vacant O site in amorphous In–Zn oxide (In:Zn = 2:1) (independent structural model 8 with 168 atoms) was studied in DD-PBE0 (remark: a learned potential made the glass; not checked against measurements; the highest saddle's energy is only estimated; corrected for the glass's own relaxation), where its long-range migration barrier from the deepest site (charge +2) equals 1.48 eV.

Within ωB97M-V//ωB97X-D3(BJ), the DEA reaction of an isolated Ni(OAc) molecule yielding Ni⁻ and neutral OAc (remark: not checked against measurements) is found to have a thermochemical threshold energy at 0 K of 3.07 eV.

Within transition-state theory on ωB97M-V//r2SCAN+rVV10, the reaction N-ZrCl3* + NH3 → N-ZrCl2(NH2)* + HCl (co-reactant's ligand exchange; following N-H* + ZrCl4 → N-ZrCl3* + HCl; the grafted Zr is bonded to one N and three NH2 of the surface) on β-Si3N4(0001) with 6.0 NH2 and 6.0 NH per nm² (1.50 nm² cell) (remark: r2SCAN+rVV10 missed its lab check on barriers; the products lie above the transition state; the saddle may be that of another motion) is found to have a log10 of the rate constant of crossing the barrier in s⁻¹ (from the adsorbed state, 300 °C) of 1.7 and a log10 of the rate constant of crossing the barrier in s⁻¹ (from the adsorbed state, 400 °C) of 3.4.

gaseous BCl2(PH3) (name: dichloro(phosphine)boron) was studied in B2GP-PLYP-D3(BJ)//ωB97X-D3(BJ) (remark: not checked against measurements), where its vertical ionization energy equals 6.54 eV, its adiabatic ionization energy equals 6.07 eV, its vertical electron affinity equals 0.16 eV and its adiabatic electron affinity equals 0.84 eV.

Within transition-state theory on r2SCAN+rVV10, a single Ru adatom on Cu(100) with Si in a quarter of its top layer (remark: not checked against measurements; the adatom is metastable, as it's lower once it enters or rearranges the surface; functionals disagree on its spin; the added element's arrangement is assumed) is found to have a rate per path of hopping in the easiest direction (25 °C) of 1.6e-13 s⁻¹, a rate per path of hopping in the easiest direction (100 °C) of 2e-08 s⁻¹, a rate per path of hopping in the easiest direction (250 °C) of 0.013 s⁻¹ and a rate per path of hopping in the easiest direction (400 °C) of 23 s⁻¹.

Within r2SCAN+rVV10//rev-vdW-DF2, the reaction CH2C* → CH2* + C* on Si-terminated TiSi(210) (axes b < c < a) (remark: the same calculation in rev-vdW-DF2 missed its lab check) is found to have an activation barrier from the adsorbed reactant of 1.91 eV.

An ordered monolayer of the thiol C2H6S (R-SH → RS* + ½ H2, R = ethyl) on Co(0001) (clean surface) (2-molecule cell, 5.44 molecules/nm²) was studied in rev-vdW-DF2 (remark: not checked against measurements; uncertain by about 0.2 μB), where its change in the ferromagnetic slab's spin moment on coating equals -0.5 μB per molecule.

the aqueous equilibrium [TaO(OH)3(H2O)2] ⇌ [TaO(OH)4(H2O)]⁻ + H⁺ was studied in ωB97M-V/SMD//B3LYP-D4 with no outer waters and a literature proton hydration energy (remark: this method missed its lab check; the method's mean absolute error on like measurements is 4.1 log units), where its pKa at 25 °C equals 4.4 and its standard Gibbs energy of reaction at 25 °C equals 25.1 kJ/mol.

the (411) twin plane boundary in C11b-phase MoSi2 was studied in PBEsol + Landauer transport (remark: the same calculation in r2SCAN missed its lab check on pure metals' clean boundaries; sensitive to the cell, as the crystal has few channels), where its specific resistance equals 30.6 fΩ m², its mean electron reflection probability equals 79.0 % and its Landauer conductance per area equals 0.02581 ×10¹⁵ S/m².

Al-site Ge (Ge_Al) in CuAu-I GaAlAs2 (chemically ordered alloy) was studied in DD-RSH-CAM (remark: a lower state may be missing; a charge may not be stable; this method missed its lab check), where its transition level above valence band (+1/0) equals 1.82 eV, its transition level below conduction band (+1/0) equals 0.21 eV, its transition level above valence band (0/-1) equals 1.98 eV and its transition level below conduction band (0/-1) equals 0.05 eV.

AlMe3 adsorbed on a free monolayer of MoS2 (non-dissociative adsorption, θ = 0.72 nm⁻²) was studied in ωB97M-V//r2SCAN+rVV10 (remark: not checked against measurements; counts from the monomer, though the vapour can be largely dimers), where its adsorption energy (negative if bound) equals -0.61 eV.

the gas-phase ion-pair formation e⁻ + HfCl4(NCMe) → HfCl4⁻ + MeCN⁺ + e⁻ (NCMe: acetonitrile) was studied in ωB97M-V//ωB97X-D3(BJ) (remark: not checked against measurements), where its thermochemical threshold energy at 0 K equals 11.43 eV.

[NiCl3(OH)(H2O)2]²⁻ dissolved in water (octahedral structure, 2S + 1 = 3) was studied in B3LYP-D4/C-PCM with 12 explicit outer waters (remark: a species may have a lower form), where its mean bond length from Ni to Cl equals 2.509 Å, its mean bond length from Ni to hydroxide equals 2.041 Å, its mean bond length from Ni to water equals 2.140 Å, its number of hydrogen bonds donated to the outer waters equals 4 and its number of hydrogen bonds accepted from the outer waters equals 10.

Within ωB97M-V/SMD//B3LYP-D4 with 12 explicit outer waters, the aqueous half-reaction [Ru(NH3)(H2O)5]³⁺ + e⁻ ⇌ [Ru(NH3)(H2O)5]²⁺ (remark: the method's mean absolute error on like measurements is 0.19 V) is found to have a standard reduction potential vs SHE of 0.23 V.

An O atom (neighbours Zn at 1.85 Å (which has 3 O), In at 2.09 Å (5 O), Zn at 2.10 Å (4 O), Zn at 2.22 Å (4 O); 2.76 Å from the defect) at an O vacancy (charge 0; the missing O was bonded to 2 In and 3 Zn; nearest metals Zn at 1.7 Å, In at 2.0 Å, Zn at 2.2 Å, Zn at 2.6 Å and In at 2.6 Å) in amorphous In-Zn oxide (In:Zn = 1:1) (1 eV broadening, energy scale calibrated to ZnO's measured peak) was studied in r2SCAN with a full core hole (remark: such values missed their lab check; a learned potential made the glass), where its onset of the O K-edge absorption (where the cross-section reaches 0.25 Mb) equals 531.55 eV, its centroid of the O K-edge absorption (over 528 to 548 eV) equals 538.41 eV, its peak energy of the O K-edge absorption (1st of 3 peaks) equals 533.7 eV, its peak energy of the O K-edge absorption (2nd of 3 peaks) equals 537.2 eV and its peak energy of the O K-edge absorption (3rd of 3 peaks) equals 546.5 eV.

EtSH adsorbed on fluorinated bixbyite Y2O3(111), with 3.1 bridging F per nm² (coverage 0.52 per nm², reacted: split into C2H5S (on Y) and H (on O), 1 S-H bond opened) was studied in HSE06-D3//r2SCAN+rVV10 (remark: not checked against measurements; other products may be lower), where its reactive adsorption energy from the gas (negative if exothermic) equals -2.13 eV.

Within DFT-PBEsol, As substituting for Si at the coincidence interface of Si-terminated CoSi2(111) with β-Si3N4(0001) (one solute atom per 0.49 nm², matched at 4:1 surface cells, rotated by 0°, Si3N4 strained by -1.2% and -1.2%) (remark: not checked against measurements; an idealized interface, with no sites tried inside the Si3N4) is found to have a segregation energy from a substitutional site in bulk CoSi2 (negative if bound) (most stable site) of -0.13 eV.

Within harmonic transition-state theory on optB88-vdW//rev-vdW-DF2, the reaction Al(C2H5)3* → Al(C2H5)2* + C2H5* on Al/Ni-terminated NiAl(110) precovered with 5.3 C2H5 per nm² (0.94 nm² surface supercell) (remark: the same calculation in rev-vdW-DF2 missed its lab check on clean surfaces' barriers; counts from the reactant's rearranged layer; the top may be too high, as its layer is in a higher form than the reactant's; may be too fast, as any rise to the separated fragments isn't counted) is found to have a log10 of the reaction probability per collision from the gas (300 °C, if the layer doesn't block it) of -18.8.

the aqueous cleavage of the Si-Si bond of Si(OSiH3)(SiH3)2-SiH3 (a cluster model of silicon under its native oxide) by HF2⁻ (3 further explicit waters, etchant at 1 mol/L, direct path with no adduct) was studied in ωB97M-V/C-PCM//B3LYP-D4 (remark: this method missed its lab check; the change with temperature is unreliable; B3LYP-D4 and ωB97M-V disagree, so the saddle may be misplaced; a lower path may exist), where its log10 of the Eyring rate per bond in s⁻¹ (80 °C, 1 mol/L of etchant) equals -3.6.

Within PBEsol ΔSCF on r2SCAN+rVV10 geometries, a surface Ir atom (bonded to H and 9 Ir, and to P of the adsorbate; 1.1 Å below the adsorbate-free surface's top heavy atom) beside reacted PH3 (split into HP (on Ir and O), OH (with O from the slab, with no bond to the surface) and H (on Ir)) on (111) surface of iridium with 25% of its fcc hollows occupied by oxygen in a 2×2 superstructure (adsorbed at an areal density of 0.98/nm²) (remark: its lab check passed, but had no case like this; other products may be lower) is found to have a core-level Ir 4f7/2 binding energy (from the Fermi level, calibrated to one measured line) of 60.77 eV and a core-level Ir 4f7/2 binding-energy shift (relative to the substrate's own line) of -0.04 eV.

Within HISS, an O vacancy with added N near the interface of amorphous Al2O3 on amorphous InGa3Zn2O8 (0.4 Å into the amorphous Al2O3 from interface 2) (remark: one site in one model; a metastable level in HSE06; the same calculation in HSE06 missed its lab check) is found to have a transition level above valence band of amorphous InGa3Zn2O8 (0/-1) of 2.38 eV.

A Ga atom (bonded to 4 O; 3.59 Å from the defect) at an O vacancy holding two H (charge +2; as one H on metal and a hydroxyl; the missing O was bonded to 3 In; nearest metals In at 1.8 Å, In at 2.3 Å, In at 2.3 Å, In at 3.2 Å and In at 3.6 Å) in amorphous In-Ga-Zn-O (In:Ga:Zn = 10:1:1) was studied in HSE06 on r2SCAN geometries (remark: such values missed their lab check; a learned potential made the glass), where its quadrupole coupling C_Q of ⁷¹Ga equals 13.5 MHz.

Ta_6 on clean tetragonal W2N(001) (β-Mo2N structure) (most stable structure that is 3D or stands on the surface) was studied in DFT-PBEsol (remark: the surface is metastable, as it has a lower form), where its shortest Ta-Ta distance within the cluster equals 2.52 Å, its shortest distance to a surface N atom equals 2.03 Å, its net Bader charge on the cluster equals 1.91 e, its net Hirshfeld spin moment on the cluster equals 0.0 μB and its adhesion energy against the free cluster frozen in this shape (positive if bound) equals 25.02 eV.

A Si atom (bonded to N and 3 C) of intact adsorbed SiMe3(NMe2) on bare (-111) surface of monoclinic ZrO2 (adsorbed at an areal density of 0.75/nm²) was studied in HSE06 ΔSCF on r2SCAN+rVV10 geometries (remark: its lab check passed, but had no case like this), where its core-level Si 2p3/2 binding energy (from the vacuum level of the adsorbate-free surface, calibrated to one measured line) equals 106.15 eV.